Formula & Space group & Case & Theory & Remark & Result \\
\hline
rhombohedral Na$_{2}$HfI$_{6}$ & R$\bar{3}$ & nanosheet, 1 layer & rev-vdW-DF2 & - & electron affinity 4.2 eV \\
monoclinic RbAgInCl$_{6}$ & C2 & neutral interstitial He atom ($\mathrm{He_{i}}$), 27-atom cell & HSE06 hybrid DFT & doubtful: the average over energy may be far from the value at the Fermi level itself, and can even change the other way & N(E) within ~0.4 eV of E$_{F}$ 0.296 states/eV per atom \\
monoclinic In$_{2}$Ga$_{2}$S$_{3}$Se$_{3}$ & C2 & (100) surface, 14.3 Å film & r2SCAN meta-GGA & doubtful: it includes the strain energy of another functional's geometry & surface energy 0.3 J m⁻² \\
orthorhombic Nb$_{2}$WMo$_{4}$ & Fmm2 & - & r2SCAN meta-GGA & - & N(E) within ~0.2 eV of E$_{F}$ 0.520 states/eV per atom \\